{"formula": "rhombohedral Bi2Se3", "sg": "R-3m", "case": "V substituting for Bi, 1 in 14", "xc": "HISS", "remark": "doubtful", "calculated max. energy gap near E_F [eV]": 1.165, "calculated energy of the lowest unoccupied state relative to the highest occupied state [eV]": 1.165, "experimental value": "undoped Bi2Se3 (tetradymite, R-3m): band gap 0.27 eV (298 K)"}
{"formula": "Rb2Co2NiS4", "sg": "Fmmm", "case": "Fe substituting for Ni, 1 in 4", "xc": "HSE06", "calculated max. energy gap near E_F [eV]": 2.017, "calculated energy of the lowest unoccupied state relative to the highest occupied state [eV]": 2.017, "net spin magnetic moment per cell [Bohr magnetons]": 10, "maximum site-projected spin moment [Bohr magnetons]": 2.074}
{"formula": "Cd2Zn3SSe4", "sg": "C2", "case": "neutral Se-on-S antisite, 40-atom cell", "xc": "r²SCAN+D3(BJ)", "calculated max. energy gap near E_F [eV]": 1.609, "calculated energy of the lowest unoccupied state relative to the highest occupied state [eV]": 1.609}
{"formula": "SnPb4STe4", "sg": "C2/m", "xc": "HSE06", "calculated max. energy gap near E_F [eV]": 0.786, "calculated energy of the lowest unoccupied state relative to the highest occupied state [eV]": 0.786}